First-principles data

r²SCAN+rVV10 with HSE06 band edges run on InSbSe (Cm), Cl-on-Se substitution, Wyckoff position 2a (0.89, 0, 0.22) finished: (+/-) level relative to the valence band maximum = 1.25 eV, (+/-) level's depth below the conduction band minimum = 0.26 eV
r²SCAN with HSE06 band edges run on K2LiAlP2 (Ibam), Li on K's site finished: (0/-) level relative to the valence band maximum = 2.50 eV, (0/-) level's depth below the conduction band minimum = 0.14 eV
r2SCAN run on La₂Ag₂O₅ (C2/m), neutral O vacancy, 4i site at (0.41, 0, 0.62), O-rich conditions finished: defect formation enthalpy ΔHf = 0.99 eV
r²SCAN+rVV10 with HSE06 band edges run on CdIn₄As₄S (R3m), F-on-S substitution, under the most favorable growth conditions for the defect finished: ΔHf (EF = E_VBM + Eg/2) = 0.81 eV
r²SCAN with HSE06 band edges run on ternary skutterudite Co₂Ge₃Te₃, H in an interstitial position, under the most favorable growth conditions for the defect finished: ΔHf (EF = E_VBM + Eg/2) = 1.26 eV
HSE06 run on rutile titanium dioxide (P4₂/mnm), defect pair of a Mg-on-Ti substitution and a Ga-on-Ti substitution (remark: sensitive to the host's soft mode; Ga_Ti–Mg_Ti(0) may not be converged) finished: pair binding energy (positive = bound) for (Ga_Ti-Mg_Ti)[0] formed from Ga_Ti[0] + Mg_Ti[0] = 0.13 eV
PBE0 run on quartz (silica) (P3₂21), defect pair of a Mg-on-Si substitution and an As-on-Si substitution (remark: As_Si–Mg_Si(-3) has rearranged away from the named sites; the host may rearrange around As_Si–Mg_Si(-3); As_Si–Mg_Si(-3) may not be converged) finished: (-/3-) level relative to the valence band maximum = 6.84 eV
r2SCAN run on 2H-WS2 (P63/mmc), vacancy of S next to a vacancy of W (remark: a lower state of v_S–v_W(-1) may be missing) finished: (0/-) level relative to the valence band maximum = 0.30 eV, (-/2-) level relative to the valence band maximum = 0.66 eV
r2SCAN run on Cr3Si-type V₃Ni, Mg at infinite dilution (remark: it replaces V; with a chemical potential of -0.13 eV for the replaced atom) finished: solution energy referenced to the solute's elemental chemical potential = 1.25 eV
r²SCAN with HSE06 band edges run on Ca6SnO8 (Fm-3m), Li on Ca's site finished: PL band width W(300 K) for electron capture by the 0 state = 0.59 eV
r²SCAN+U run on SrMnO₃ (strontium manganite) (C222₁), (001)-oriented surface, outermost layer O, subsurface Mn, from the bulk band edges finished: valence band maximum below the vacuum level = 8.09 eV
HSE06 run on monoclinic HfO2 (P21/c), C on O's site (remark: the host may rearrange around C_O(+6); C_O(+6) may not be converged) finished: metastable (6+/5+) level relative to the valence band maximum = 2.76 eV, metastable (6+/5+) level's depth below the conduction band minimum = 2.93 eV
r2SCAN run on huntite CaMg₃(CO₃)₄ (112̄3), outermost layer O (out of 3 O), subsurface a half-occupied layer of Mg, C, 2 O, a half-occupied layer of O, O, a half-occupied layer of C, Mg, 3 O, a half-occupied layer of O and C, from the bulk band edges finished: electron affinity (EA) = 1.34 eV
RPA+ on HSE06's orbitals run on β-gallium oxide, Cuᵢ migration, 1+ charge state (remark: this method missed its lab check) finished: migration energy along the [0 1 0] direction = 0.15 eV
r²SCAN+rVV10 run on C₁₃H₁₁CdCl₂NO₅ (001) (P2₁), outermost layer Cl, subsurface Cl and Cd and, on the other side, outermost layer H, subsurface H and CN finished: average surface energy of the two slab faces = 0.31 J m-2, occupied surface-state energy referenced to the valence band top = 0.43 eV, energy separation of unfilled surface states below the conduction-band bottom = 0.18 eV, tensile surface stress averaged over both faces and all in-plane directions = 0.1 N/m
r²SCAN+rVV10 with HSE06 band edges run on Ag₂Al₂Te₃S (C2), Sr-on-Ag substitution, under the most favorable growth conditions for the defect finished: defect formation energy of the +1 charge state for EF at the valence band edge = 0.77 eV, defect formation energy of the 0 charge state for EF at the valence band edge = 2.87 eV, defect formation energy of the -1 charge state for EF at the valence band edge = 4.62 eV
HSE06 run on SrGa2Se4 (Cccm), (010) surface, ending in half a plane of Sr over Se, from the bulk band edges finished: valence band maximum below the vacuum level = 4.68 eV
HSE06 run on SrBi2Ta2O9 (Aea2), Bi vacancy (remark: By its imaginary polar vibration the perfect crystal would distort at 0 K, and these numbers are for the undistorted form) finished: (2+/+) level relative to the valence band maximum = 1.02 eV, (2+/+) level's depth below the conduction band minimum = 2.68 eV, (+/3-) level relative to the valence band maximum = 1.73 eV, (+/3-) level's depth below the conduction band minimum = 1.97 eV
DD-RSH-CAM run on CuPN2 (I-42d), Cd on Cu's site (remark: further charges may be stable) finished: (+/0) level relative to the valence band maximum = 4.08 eV, (+/0) level's depth below the conduction band minimum = 0.05 eV
r²SCAN+rVV10 with HSE06 band edges run on TiS₂ (titanium disulfide) (R3̄m), Ti vacancy (remark: further charges may be stable) finished: (2+/0) level relative to the valence band maximum = 0.06 eV, (2+/0) level's depth below the conduction band minimum = 0.59 eV, (0/2-) level relative to the valence band maximum = 0.43 eV, (0/2-) level's depth below the conduction band minimum = 0.23 eV, (2-/4-) level relative to the valence band maximum = 0.56 eV, (2-/4-) level's depth below the conduction band minimum = 0.10 eV
r2SCAN run on Cu₂ZnSn₀.₂₅Ge₀.₇₅S₄ (Pmn2₁), randomly substituted solid solution finished: E_mix = 2.5 meV per atom, interaction parameter Ω = 0.107 eV per shared site, ρ = 4.46 g cm⁻³, volume expansion relative to Vegard's rule = 0.0 %
r2SCAN run on NbPtB (010) (Cmcm), outermost layer Pt, subsurface Nb finished: surface energy σ = 2.43 J m-2
r²SCAN+rVV10 with HSE06 band edges run on α-Mg3Bi2 (P-3m1), Li on Mg's site, site 1a at 0 0 0, in the growth that favours it most finished: defect formation energy of the 0 charge state for EF at the valence band edge = 0.17 eV, defect formation energy of the -1 charge state for EF at the valence band edge = 0.17 eV
HSE06 run on Ge3N4 (I-43d), (110) surface, ending in half a plane of Ge over Ge and N, from the bulk band edges finished: electron affinity (EA) = 3.36 eV
r2SCAN run on GdGa (010) (Cmcm), outermost layer Gd, subsurface Ga finished: electron work function = 2.83 eV
r2SCAN run on half-Heusler TiPtSn (100) (F4̄3m), outermost layer a half-occupied layer of Pt, subsurface TiSn finished: surface energy σ = 1.95 J m-2
r²SCAN with HSE06 band edges run on SrMg2N2 (P-3m1) finished: p-type doping limit above the VBM = 0.40 eV, n-type Fermi-level limit below the conduction band edge = 0.23 eV
HSE06 run on MgSeO₄ (magnesium selenate) (Cmcm), H in an interstitial position finished: (+/0) level relative to the valence band maximum = 3.79 eV, (+/0) level's depth below the conduction band minimum = 1.55 eV, (0/-) level relative to the valence band maximum = 3.87 eV, (0/-) level's depth below the conduction band minimum = 1.47 eV
r²SCAN+rVV10 run on Sr₄Se₃S (R3̄m), electron self-trapping (remark: no self-trapped carrier was found) finished: self-trapping energy = 0.00 eV
r²SCAN with HSE06 band edges run on MgZnO2 (R-3m), N on O's site finished: number of unpaired electrons (q = +2) = 3, number of unpaired electrons (q = +1) = 2, number of unpaired electrons (q = 0) = 1, number of unpaired electrons (q = -1) = 0.00
r²SCAN with HSE06 band edges run on AgTaO₃ (silver tantalate) (R3̄c), native O interstitial finished: zero-phonon line (ZPL) for electron capture at q = -1 = 1.75 eV, lattice relaxation energy for electron capture by the -1 charge state = 0.61 eV, PL band maximum ħω_max for radiative capture of a CBM electron in charge state -1 = 1.14 eV, PL band width W(300 K) for electron capture by the -1 state = 0.47 eV
r2SCAN run on PbTi₃O₇ (100) (P2₁/m), outermost layer a half-occupied layer of Pb, subsurface O finished: half the trace of the surface stress tensor (tensile positive) = 1.4 N/m